DFT results

Ru(0001) with 4.0 Cl per nm² on its terrace, etch step *RuO3 + *Cl → RuO3Cl(g) (the Ru is an adatom, and takes Cl from the terrace), 1.01 nm² cell
functional: RPBE//r2SCAN+rVV10
remark: not checked against measurements; the open-shell product is less sure
energy change of reaction through to fully separated products: 3.95 eV